Calculated properties

Calculations on Rh incorporated on the Bi sublattice (Rh_Bi) in Bi2Si3O9 in No. 176 (1 in every 4 substituted) with HSE06 yield a computed largest eigenvalue gap in the neighborhood of the Fermi level of 3.565 eV and a computed highest occupied to lowest unoccupied eigenvalue gap of 3.565 eV. Calculations on W substituting for Mo in ZrNbMo in Imma (12.5% W) with r2SCAN+SOC yield a near-Fermi-level density of states (DOS, window half-width ≈ 0.4 eV) of 1.059 states/eV per atom. Calculations on O incorporated on the F sublattice (O_F) (site 6 of 6) in ZnAs2F12 in No. 2 (1 in every 36 substituted) with HSE06+D3(BJ) (remark: doubtful: it includes the strain energy of another functional's geometry) yield a substitutional energy of 3.5 eV. Calculations on GeSc2Te4(100) in No. 119 (8.7-Å-thick slab) with HSEsol yield an IP of 5.1 eV. With r2SCAN+rVV10, we obtain for Ta incorporated on the Nb sublattice (Ta_Nb) in NbVO5 in No. 62 (1 in every 4 substituted) a computed largest eigenvalue gap in the neighborhood of the Fermi level of 2.377 eV and a computed highest occupied to lowest unoccupied eigenvalue gap of 2.377 eV. Calculations on Y incorporated on the Sc sublattice (Y_Sc) in Ba3Sc2ZrO9 in No. 164 (1 in every 4 substituted) with r2SCAN yield a substitutional energy of 0.6 eV. Calculations on Sr substituting for Ca in Ba2CaMg3 in P4/mmm (1 in 4) with HSE06 yield a near-Fermi-level density of states (DOS, window half-width ≈ 0.4 eV) of 0.807 states/eV per atom. With r2SCAN+rVV10, we obtain for Pd3CuSe6 in No. 146 a near-Fermi-level density of states (DOS, window half-width ≈ 0.4 eV) of 0.417 states/eV per atom. With PET-OMat-S (machine-learned potential), we obtain for Ca2Mg10Al3Ga in No. 5 a bulk elastic modulus of 32 GPa. With r2SCAN, we obtain for a (001) surface slab of Mg3PdIn (thickness ≈ 9 Å, indices referred to the ordered cell) a work function of 4.1 eV. With MACE-MPA-0 (machine-learned potential), we obtain for Pd incorporated on the Cu sublattice (Pd_Cu) in AuCu2InSn4 in No. 164 (1 in every 8 substituted) a substitutional energy of -1.1 eV. Calculations on Ni2SnSb in No. 59 with SevenNet-0 (machine-learned potential) yield a lowest optical-branch frequency at the BZ center (negative for an imaginary mode) of 55.38 1/cm.